Simulation summary

crystal, space group, functional, result
MoLi7, Fm-3m, PET-OMat-S (machine-learned potential), Hill-averaged shear modulus GH 8.84 GPa; Hill-averaged Young's modulus 23.36 GPa; single-crystal elastic constant C11 25.27 GPa; single-crystal elastic constant C12 20.04 GPa; single-crystal elastic constant C44 18.72 GPa; polycrystalline Poisson's ratio ν (Hill average) 0.321
InVCSn, P3m1, PET-OMat-S (machine-learned potential), Hill-averaged shear modulus GH 14.06 GPa; Hill-averaged Young's modulus 39.15 GPa; single-crystal elastic constant C11 64.08 GPa; single-crystal elastic constant C12 44.83 GPa; single-crystal elastic constant C13 60.77 GPa; single-crystal elastic constant C33 141.0 GPa
NbCoAl2, I-4m2, PET-OMat-S (machine-learned potential), Hill-averaged shear modulus GH 40.41 GPa; Hill-averaged Young's modulus 110.9 GPa; single-crystal elastic constant C11 181.2 GPa; single-crystal elastic constant C12 145.7 GPa; single-crystal elastic constant C13 119.7 GPa; single-crystal elastic constant C33 172.1 GPa
ordered Hf₀.₈Zr₀.₂C, R3̄m, PET-OMAD-S (machine-learned potential), Hill-averaged shear modulus GH 156.8 GPa; Hill-averaged Young's modulus 381.6 GPa; single-crystal elastic constant C11 424.9 GPa; single-crystal elastic constant C12 110.5 GPa; single-crystal elastic constant C13 137.9 GPa; single-crystal elastic constant C33 396.2 GPa
Sc3Y2N5, Immm, MACE-MPA-0 (machine-learned potential), Hill-averaged shear modulus GH 143.0 GPa; Hill-averaged Young's modulus 341.9 GPa
Y₄As₂Se₃, P6̄m2, PBEsol, Hill-averaged shear modulus GH 23.22 GPa; Hill-averaged Young's modulus 61.79 GPa; single-crystal elastic constant C11 102.7 GPa; single-crystal elastic constant C12 59.41 GPa; single-crystal elastic constant C13 26.93 GPa; single-crystal elastic constant C33 117.0 GPa
CuMgTe₂, P3m1, PET-OMat-S (machine-learned potential), Hill-averaged shear modulus GH 6.60 GPa; Hill-averaged Young's modulus 18.76 GPa; single-crystal elastic constant C11 48.35 GPa; single-crystal elastic constant C12 34.50 GPa; single-crystal elastic constant C13 33.03 GPa; single-crystal elastic constant C33 64.01 GPa
Ge2SSe, R-3m, PBEsol, Hill-averaged shear modulus GH 49.36 GPa; Hill-averaged Young's modulus 119.1 GPa; single-crystal elastic constant C11 129.9 GPa; single-crystal elastic constant C12 26.74 GPa; single-crystal elastic constant C13 46.68 GPa; single-crystal elastic constant C33 108.2 GPa
TaSiC2, P63mc, PET-OMAD-S (machine-learned potential), Hill-averaged shear modulus GH 87.20 GPa; Hill-averaged Young's modulus 228.8 GPa; single-crystal elastic constant C11 346.9 GPa; single-crystal elastic constant C12 111.3 GPa; single-crystal elastic constant C13 129.7 GPa; single-crystal elastic constant C33 396.1 GPa
ZnIn2S4, I-4, SevenNet-l3i5 (machine-learned potential), Hill-averaged shear modulus GH 16.75 GPa; Hill-averaged Young's modulus 43.05 GPa; single-crystal elastic constant C11 44.83 GPa; single-crystal elastic constant C12 28.51 GPa; single-crystal elastic constant C13 26.03 GPa; single-crystal elastic constant C33 49.36 GPa
B₂NP, P6̄m2, rev-vdW-DF2, Hill-averaged shear modulus GH 43.69 GPa; Hill-averaged Young's modulus 113.0 GPa; single-crystal elastic constant C11 438.1 GPa; single-crystal elastic constant C12 229.0 GPa; single-crystal elastic constant C13 0.17 GPa; single-crystal elastic constant C33 32.98 GPa
GaScO₃, R32, SevenNet-l3i5 (machine-learned potential), Hill-averaged shear modulus GH 74.52 GPa; Hill-averaged Young's modulus 196.6 GPa; single-crystal elastic constant C11 310.7 GPa; single-crystal elastic constant C12 148.5 GPa; single-crystal elastic constant C13 116.4 GPa; single-crystal elastic constant C33 261.3 GPa
ZnMnO₂, I4₁/amd, MACE-MPA-0 (machine-learned potential), Hill-averaged shear modulus GH 57.98 GPa; Hill-averaged Young's modulus 156.2 GPa; single-crystal elastic constant C11 213.4 GPa; single-crystal elastic constant C12 138.7 GPa; single-crystal elastic constant C13 147.5 GPa; single-crystal elastic constant C33 239.4 GPa
MnPdTi2O6, R3, PET-OMat-S (machine-learned potential), Hill-averaged shear modulus GH 59.90 GPa; Hill-averaged Young's modulus 159.7 GPa; single-crystal elastic constant C11 266.8 GPa; single-crystal elastic constant C12 139.3 GPa; single-crystal elastic constant C13 106.4 GPa; single-crystal elastic constant C33 216.6 GPa
hexagonal yttrium orthoaluminate, -, MACE-MPA-0+D3(BJ) (machine-learned potential), Hill-averaged shear modulus GH 82.16 GPa; Hill-averaged Young's modulus 213.5 GPa; energy difference ΔE with respect to the R3̄c phase 87.67 meV per atom
NiPdSi, P6₃/mmc, PET-OMat-S (machine-learned potential), Hill-averaged shear modulus GH 65.68 GPa; Hill-averaged Young's modulus 175.8 GPa; single-crystal elastic constant C11 308.4 GPa; single-crystal elastic constant C12 186.4 GPa; single-crystal elastic constant C13 123.6 GPa; single-crystal elastic constant C33 211.8 GPa